Computed values

compound; method; theoretical band gap Eg [eV]
half-Heusler TiPdSn; HSE06; 0.73